Computed values

With SG4, we obtain for the (100) surface plane of Ga2MoTi3 (Cmmm) (thickness t = 8.5 Å) a DOS near EF (about ±0.2 eV) of 1.059 states/eV per atom.

With HSE12s, we obtain for a (0001) thin film of Rh3Ta (≈11-Å-thick layer) a DOS near EF (about ±0.2 eV) of 0.727 states/eV per atom.

Calculations on the (001) surface of HfZr4C4N (I4/mmm) (11.6 Å film) with r2SCAN+D3(BJ)+SOC yield a DOS near EF (about ±0.2 eV) of 0.174 states/eV per atom.

Calculations on a (11-20) film of SrPdSb (about 9 Å thick (on the ordered crystal's own axes)) with r²SCAN yield a DOS near EF (about ±0.2 eV) of 0.668 states/eV per atom.

Calculations on the (100) surface plane of Mo4TaW3 (Immm) (thickness t = 7.9 Å) with HISS yield a DOS near EF (about ±0.2 eV) of 0.639 states/eV per atom.

Calculations on the (11-20) surface of HfZr2N (R-3m) (6.4 Å film) with GGA-PBEsol yield a DOS near EF (about ±0.2 eV) of 1.179 states/eV per atom.

With r²SCAN, we obtain for the (11-20) surface plane of Ag3Co3Cu (R3m) (thickness t = 5.3 Å) a DOS near EF (about ±0.2 eV) of 0.515 states/eV per atom, a spin polarization around the Fermi energy of -42.97 % and a maximum atom-resolved spin moment of 2.109 μB.

Calculations on an atomically thin sheet of Sb3Se4 (R-3m) (number of layers: 1) with HSE06+D3(BJ) yield a DOS near EF (about ±0.2 eV) of 0.340 states/eV per atom.